Formula; Space group; System; expt.; Functional; Remark; Result
Y6CrGe; Pmc21, orthorhombic; -; -; DFT (r2SCAN); -; E_form -0.22 eV atom⁻¹
Ba2FeCrO5; Pmc21, orthorhombic; -; -; r2SCAN+U; -; mean atomic volume 15.6 A^3/atom
Mg2RuO4; Imma, orthorhombic; -; -; DFT (r2SCAN); -; "largest atomic magnetic moment 1.16 μ_B; volume magnetization μ_0M 0.00 T; FM stabilisation energy against the most favourable competing order -15.3 meV per magnetic atom"
SrCaFeNbO6; Cc, monoclinic; -; -; DFT (r2SCAN); -; "mass density 5.08 g/cm^3; energy relative to the most stable decomposition products 20 meV/atom; cohesive energy per atom 6.05 eV atom⁻¹"
V2PdZn; P4/mmm, tetragonal; double counting: fixed, bands: pbesol, kelvin: 600; -; PBEsol+DMFT at 600 K with a fixed double counting; -; magnetic-ion contribution to the states at the poorer edge of the DMFT gap (0 if there is no gap or a wide band sets it) 0.00 %
Nd2AlMoO6; P21/c; -; -; hybrid DFT (HSE06); 4f levels left out; calculated E_g^dir 3.19 eV
SrScIO6; P312, trigonal; -; -; DFT (r2SCAN); -; "shear modulus G 43 GPa; Young's modulus 113 GPa"
beta-KrF2; P42/mnm; -; KrF2 (solid): density = 3.24 g/cm³; r2SCAN+rVV10; -; "mass density 3.51 g/cm^3; energy relative to the most stable decomposition products 19 meV/atom; cohesive energy per atom 0.73 eV atom⁻¹"
Zn2Sb2S5; Cmc21; -; -; r2SCAN+rVV10; -; "mass density 4.29 g/cm^3; energy relative to the most stable decomposition products 60 meV/atom; cohesive energy per atom 3.25 eV atom⁻¹"
Ti4MnNi3Pb2Sb2; Cmm2, orthorhombic; -; -; DFT (PBEsol); the magnetic order is undecided; magnetic moment per atom 0.00 μB/atom
FeNi2; Cmcm, orthorhombic; -; -; r2SCAN with spin-orbit coupling in second variation; -; orbital moment m_L of the most magnetic atom calculated with r²SCAN 0.053 μ_B
(101) NiPd5P surface; P4/mmm, tetragonal; -; -; DFT (r2SCAN); -; vacuum work function 4.53 eV
(10-1) CuV8O20 surface; P2/m, monoclinic; -; -; DFT (r2SCAN); -; specific surface energy 0.39 J/m2
ScNi4Si3; P21/m, monoclinic; -; -; DFT (r2SCAN); -; mean atomic volume 12.7 A^3/atom
CoGeS3; P42/mnm, tetragonal; -; -; DFT (r2SCAN); -; mean atomic volume 22.1 A^3/atom
ordered MgSe0.6S0.4; R-3m, rhombohedral; -; -; r2SCAN+rVV10; -; calculated E_g 2.58 eV